r2SCAN meta-GGA predicts that YAu6In (Pmm2, No. 25) (remark: metallic, and in good metals electrons carry most of the heat) has a Pugh ratio (K/G) of 6.33, a longitudinal wave velocity of 3.08 km s⁻¹, a vt of 1.11 km s⁻¹, a Debye-averaged speed of sound of 1.26 km s⁻¹, a Debye temperature of 141 K and a minimum lattice thermal conductivity of 0.41 W/m·K. r2SCAN meta-GGA gives Ba4Ir6O19 (I23) a Pugh ratio (K/G) of 2.51, a longitudinal wave velocity of 4.84 km s⁻¹, a vt of 2.47 km s⁻¹, a Debye-averaged speed of sound of 2.77 km s⁻¹, a Debye temperature of 338 K and a minimum lattice thermal conductivity of 0.92 W/m·K. r2SCAN meta-GGA predicts that Sc4Rh3Ga (P4/mmm, No. 123) (remark: metallic, and in good metals electrons carry most of the heat) has a Pugh ratio (K/G) of 2.33, a longitudinal wave velocity of 5.44 km s⁻¹, a vt of 2.84 km s⁻¹, a Debye-averaged speed of sound of 3.18 km s⁻¹, a Debye temperature of 368 K and a minimum lattice thermal conductivity of 0.93 W/m·K. r2SCAN meta-GGA predicts that RbEu3F10 (Fm-3m, No. 225) has a Pugh ratio (K/G) of 2.16, a longitudinal wave velocity of 4.92 km s⁻¹, a vt of 2.63 km s⁻¹, a Debye-averaged speed of sound of 2.94 km s⁻¹, a Debye temperature of 356 K and a minimum lattice thermal conductivity of 0.94 W/m·K. r2SCAN meta-GGA gives VNi4Pt4 (I4/mmm, No. 139) (remark: metallic, and in good metals electrons carry most of the heat) a Pugh ratio (K/G) of 2.33, a longitudinal wave velocity of 5.00 km s⁻¹, a vt of 2.61 km s⁻¹, a Debye-averaged speed of sound of 2.92 km s⁻¹, a Debye temperature of 370 K and a minimum lattice thermal conductivity of 1.0 W/m·K. r2SCAN meta-GGA predicts that Bi2MnGeS6 (R3) has a Pugh ratio (K/G) of 3.22, a longitudinal wave velocity of 3.73 km s⁻¹, a vt of 1.75 km s⁻¹, a Debye-averaged speed of sound of 1.97 km s⁻¹, a Debye temperature of 208 K and a minimum lattice thermal conductivity of 0.50 W/m·K. r2SCAN meta-GGA predicts that La3Ga2Ge3 (Cmcm, No. 63) (remark: metallic, and in good metals electrons carry most of the heat) has a Pugh ratio (K/G) of 1.56, a longitudinal wave velocity of 4.45 km s⁻¹, a vt of 2.61 km s⁻¹, a Debye-averaged speed of sound of 2.90 km s⁻¹, a Debye temperature of 299 K and a minimum lattice thermal conductivity of 0.64 W/m·K. r2SCAN meta-GGA predicts that Ca5Ge3O (I4/mcm, No. 140) has a Pugh ratio (K/G) of 1.30, a longitudinal wave velocity of 5.07 km s⁻¹, a vt of 3.13 km s⁻¹, a Debye-averaged speed of sound of 3.45 km s⁻¹, a Debye temperature of 354 K and a minimum lattice thermal conductivity of 0.75 W/m·K. r2SCAN+rVV10 predicts that CdZnTeSe (R3m) has a Pugh ratio (K/G) of 2.77, a longitudinal wave velocity of 3.73 km s⁻¹, a vt of 1.84 km s⁻¹, a Debye-averaged speed of sound of 2.06 km s⁻¹, a Debye temperature of 202 K and a minimum lattice thermal conductivity of 0.44 W/m·K. r2SCAN meta-GGA gives Sr3Ag3Zn8 (Immm, No. 71) (remark: metallic, and in good metals electrons carry most of the heat) a Pugh ratio (K/G) of 2.51, a longitudinal wave velocity of 3.64 km s⁻¹, a vt of 1.85 km s⁻¹, a Debye-averaged speed of sound of 2.08 km s⁻¹, a Debye temperature of 226 K and a minimum lattice thermal conductivity of 0.55 W/m·K. r2SCAN meta-GGA predicts that Ni3Zn2Ge (Cmmm, No. 65) (remark: metallic, and in good metals electrons carry most of the heat) has a Pugh ratio (K/G) of 3.97, a longitudinal wave velocity of 5.01 km s⁻¹, a vt of 2.18 km s⁻¹, a Debye-averaged speed of sound of 2.46 km s⁻¹, a Debye temperature of 322 K and a minimum lattice thermal conductivity of 1.0 W/m·K. r2SCAN meta-GGA gives CrCoRuGe (F-43m, No. 216) (remark: metallic, and in good metals electrons carry most of the heat) a Pugh ratio (K/G) of 3.18, a longitudinal wave velocity of 5.83 km s⁻¹, a vt of 2.74 km s⁻¹, a Debye-averaged speed of sound of 3.09 km s⁻¹, a Debye temperature of 396 K and a minimum lattice thermal conductivity of 1.2 W/m·K. r2SCAN+rVV10 gives Ba8Te4Se3S (R-3m, No. 166) a Pugh ratio (K/G) of 1.74, a longitudinal wave velocity of 3.60 km s⁻¹, a vt of 2.06 km s⁻¹, a Debye-averaged speed of sound of 2.29 km s⁻¹, a Debye temperature of 201 K and a minimum lattice thermal conductivity of 0.37 W/m·K. r2SCAN+rVV10 predicts that Ba2CaS3 (Immm, No. 71) has a Pugh ratio (K/G) of 1.69, a longitudinal wave velocity of 4.79 km s⁻¹, a vt of 2.76 km s⁻¹, a Debye-averaged speed of sound of 3.06 km s⁻¹, a Debye temperature of 295 K and a minimum lattice thermal conductivity of 0.60 W/m·K. r2SCAN+rVV10 predicts that TeSe2 (P1, No. 1) has a Pugh ratio (K/G) of 1.84, a longitudinal wave velocity of 2.61 km s⁻¹, a vt of 1.47 km s⁻¹, a Debye-averaged speed of sound of 1.63 km s⁻¹, a Debye temperature of 158 K and a minimum lattice thermal conductivity of 0.33 W/m·K. r2SCAN meta-GGA predicts that Sr3OsO6 (P-1, No. 2) has a Pugh ratio (K/G) of 3.72, a longitudinal wave velocity of 4.91 km s⁻¹, a vt of 2.18 km s⁻¹, a Debye-averaged speed of sound of 2.47 km s⁻¹, a Debye temperature of 299 K and a minimum lattice thermal conductivity of 0.86 W/m·K.